Crystal	Symmetry	Case	Theory	Remark	Result
Ba5TeSe4	Immm	-	MACE-MPA-0 (machine-learned potential)	without LO-TO splitting	top optical phonon 147 cm-1
GaAg₃La₂	Cm, monoclinic	-	DFT (r2SCAN)	-	energy of formation -0.41 eV/atom
InPSSe3	P1	-	r²SCAN-L	-	mean electron mass 0.93 m_e
CaMg₃O₄	Cmmm, orthorhombic	-	DFT-PBEsol	-	energy of formation -2.76 eV/atom
ordered Mg₀.₇₅Zn₀.₂₅O	R-3m, rhombohedral	-1.5% uniaxial strain along [0001]	DFT (LDA)	-	calculated smallest direct gap 3.482 eV
Hg4SnPb3S4	P3m1	-	DFT-PBEsol	-	energy of formation -0.25 eV/atom
Cu₃AgPt₂	P4/mmm, tetragonal	-	EAM (force field)	doubtful: it relaxed to a cell whose proportions differ from the given one's by over 8%	lowest optical phonon at the zone centre (negative if imaginary) 60.24 cm⁻¹
ordered Mg₀.₂Cd₀.₄Zn₀.₄Te	Imm2, orthorhombic	-	DFT-PBEsol	-	lowest optical phonon at the zone centre (negative if imaginary) 30.25 cm⁻¹
TaTiSi₂	P2/m, monoclinic	-	PET-MAD-S 1.6 (machine-learned potential)	-	energy of formation -0.16 eV/atom
Sn₄NiCu	P4/mmm, tetragonal	-	SevenNet-0 (machine-learned potential)	without LO-TO splitting	top optical phonon 134 cm-1
AlCuCsF₆	C2, monoclinic	on the lattice of CsAgAlF6	DFT (r2SCAN)	-	mean distance to the nearest neighbour 1.983 Å
Pb₂PtRhTi₂	P-6m2, hexagonal	-	hybrid DFT (HSE06)	-	volume 18.0 Å³/atom
SiGe₅P₆	Cm, monoclinic	-	rVV10	-	density of states within about 0.4 eV of the Fermi level 0.079 states/eV per atom; shear modulus (Hill average) 27.30 GPa; Young's modulus (Hill average) 66.83 GPa; highest zone-centre vibration of the computed cell 442.9 cm⁻¹; energy of mixing from SiP and GeP in the R-3m structure 3.332 meV/atom; Poisson's ratio (Hill average) 0.224
CrMo₂VO₆	R3, rhombohedral	at 8 GPa	r²SCAN+rVV10	-	density of states within about 0.2 eV of the Fermi level 0.416 states/eV per atom
ordered PbS₀.₅Se₀.₅	I4₁/amd, tetragonal	at 2 GPa	DFT-PBEsol	-	lowest optical phonon at the zone centre (negative if imaginary) 37.13 cm⁻¹
TiLiNO	P-6m2, hexagonal	-	MS2	-	calculated band gap 0.92 eV
NiTaSi	F-43m, cubic	-	DFT (r2SCAN)	-	lattice constant a 5.630 Å; density 9.967 g/cm³; mean distance to the nearest neighbour 2.438 Å; shortest distance from Ni to its first shell of neighbours 2.438 Å; longest distance from Ni to its first shell of neighbours 2.438 Å
Pt₂TiS₂Se₄	P3m1, trigonal	-	mBEEF	-	density of states within about 0.2 eV of the Fermi level 0.201 states/eV per atom
La2RuAlO6	R-3	-	MACE-MPA-0 (machine-learned potential)	-	elastic constant C44 56.18 GPa; Poisson's ratio (Hill average) 0.361; longitudinal speed of sound in a polycrystal 5.948 km/s; transverse speed of sound in a polycrystal 2.776 km/s; elastic Debye temperature 406.8 K
Sr2SnO2Se2	C2/m	-	SevenNet-l3i5 (machine-learned potential)	-	bulk modulus 43 GPa
MgLu3O	Pmmm	on the lattice of MgSc3O	DFT (r2SCAN)	-	phonon-limited resistivity at 300 K 30.2 μΩ cm
BiInO₂	C2/m, monoclinic	-	DFT (r2SCAN)	-	energy of formation -1.36 eV/atom
Ta2W2Mo	I4mm	+3% uniaxial strain along [100], other dimensions held	DFT-PBEsol	without LO-TO splitting	top optical phonon 237 cm-1
CdAg₂SiSe₃Te	Cm, monoclinic	-3% biaxial strain in the (100) plane	hybrid DFT (HSE06)	-	lowest optical phonon at the zone centre (negative if imaginary) 28.27 cm⁻¹